Task: estimate the r²SCAN result for H at an interstitial site in Al$_3$Sc (scandium trialuminide) in Pm-3m, No. 221 (H at its preferred site, with 2 Al and 2 Sc in its coordination shell).
Answer: Bader charge of H -1.08 e and Bader volume of H 7.6 Å³

Q: What does r²SCAN give for one hydrogen atom introduced into the amorphous Mo$_2$C structure (single-cell value, topmost saddle of the optimal percolation path, neighbors Mo (1.75 Å), Mo (1.80 Å), Mo (1.81 Å)) (remark: a learned potential made the glass)?
A: The Bader charge of H is -0.43 e, the rough partial volume of H is 2.6 Å³ and the largest displacement of a host atom (one of Mo) is 0.11 Å.